DFT results

[r2SCAN+U shifted to the HSE06 gap] Mg2MnSnO6 (R3, rhombohedral): static index of refraction (electronic only) = 2.13, electronic contribution to the dielectric constant = 4.54, real refractive index (589 nm) = 2.23, double refraction at long wavelengths = 0.005, Δn at 589 nm = 0.010, Abbe number Vd = 15
[r²SCAN] TiPd6Te (P4/mmm, tetragonal): interband contribution to ε2 at 3 eV = 19, interband contribution to ε2 at 5 eV = 6.9